DFT results

crystal; system; functional; remark; BE(N 1s) relative to E_vac of the surface prior to adsorption (single-line experimental calibration) [eV]; binding energy offset of the nitrogen 1s photoemission peak from the substrate's own peak [eV]
non-crystalline Si3N4 functionalized with NH2 at 4.3 groups/nm² and NH at 4.3 groups/nm²; "surface N atom (bonded to N and 2 Si; 3.0 Å below the adsorbate-free surface's top heavy atom) beside reacted F2 (split into 2 × F (on Si)), surface coverage 0.86 nm⁻²"; PBEsol ΔSCF on r²SCAN+rVV10 geometries; "its lab check passed, but had no case like this; one small patch, and a learned potential made the glass; the surface is metastable, as it has a lower form; other products may be lower"; 402.11; 0.94